Calculated properties

## hydroxylated (0001) surface of α-Al2O3 with a bridging OH density of 15.3 nm⁻², surface O atom (bonded to H and Al, and to Sn of the adsorbate; donating an H bond to O; 0.7 Å above the adsorbate-free surface's top heavy atom) beside intact adsorbed SnF4, adsorption density 0.73 nm⁻²
r2SCAN+rVV10 results
remark: at best metastable, as a reacted form is lower; a bond of the surface opens
interatomic distance between bonded O and H atoms: 0.97 Å
interatomic distance between bonded O and Al atoms: 1.92 Å
surface–adsorbate O–Sn bond length: 2.15 Å
r(H···O) as hydrogen-bond donor: 2.27 Å

## non-crystalline HfO2 carrying 6.7 OH per nm² of surface, O atom (bonded to H and O; accepting an H bond from O, donating an H bond to O) of intact adsorbed H2O2, adsorption density 0.84 nm⁻²
r2SCAN+rVV10 results
remark: one small patch, and a learned potential made the glass
interatomic distance between bonded O and H atoms: 0.99 Å
d_O-O: 1.46 Å
accepted H-bond length (H···acceptor, O donor): 2.15 Å
r(H···O) as hydrogen-bond donor: 1.71 Å
z coordinate relative to the highest non-hydrogen atom of the slab without adsorbate: -1.0 Å

## (101) surface of α-cristobalite SiO2 with a single-silanol density of 4.9 nm⁻², surface O atom (bonded to H and Si, and to Hf of the adsorbate; donating an H bond to O; level with the adsorbate-free surface's top heavy atom) beside the adsorbed product of the step O-H* + HfCl4 → O-HfCl3* + HCl, adsorption density 0.61 nm⁻²
r2SCAN+rVV10 results
remark: the product may have lower forms
interatomic distance between bonded O and H atoms: 0.98 Å
interatomic distance between bonded O and Si atoms: 1.67 Å
surface–adsorbate O–Hf bond length: 2.35 Å
r(H···O) as hydrogen-bond donor: 2.13 Å